DFT results

tetragonal ordered Pt<sub>3</sub>Si<sub>0.5</sub>Ge<sub>0.5</sub> in I-42m, tetragonal by r2SCAN+SOC → Pt<sub>3</sub>Ge–Pt<sub>3</sub>Si mixing energy (I4/mcm endmembers as reference) 1.649 meV atom⁻¹
tetragonal ordered Pt<sub>3</sub>Si<sub>0.25</sub>Ge<sub>0.75</sub> in P-42m, tetragonal by PBEsol (remark: doubtful: the cell and its end members may not have kept one structure) → Pt<sub>3</sub>Ge–Pt<sub>3</sub>Si mixing energy (I4/mcm endmembers as reference) 2.739 meV atom⁻¹